{"compound": "Sc2CuZn16", "space_group": "R3m", "method": "r2SCAN meta-GGA", "distance between nearest zinc atoms [angstrom]": 2.47, "shortest Cu–Zn distance [angstrom]": 2.56, "shortest Sc–Cu distance [angstrom]": 2.97, "shortest Sc–Zn distance [angstrom]": 3.00}
{"compound": "monoclinic silver vanadium oxide Ag2V2O7", "space_group": "C2/m, No. 12", "method": "r2SCAN meta-GGA", "shortest V–O distance [angstrom]": 1.68, "shortest Ag–O distance [angstrom]": 2.11}
{"compound": "orthorhombic SmAsTe", "space_group": "Pnma, No. 62", "method": "r2SCAN+rVV10", "distance between nearest arsenic atoms [angstrom]": 2.61, "shortest Sm–As distance [angstrom]": 3.04, "shortest Sm–Te distance [angstrom]": 3.15}
{"compound": "tetragonal Ba-Y-Zn compound Ba4YZn5", "space_group": "P4/mmm, No. 123", "method": "r2SCAN meta-GGA", "distance between nearest zinc atoms [angstrom]": 2.79, "shortest Y–Zn distance [angstrom]": 3.11, "shortest Ba–Zn distance [angstrom]": 3.47}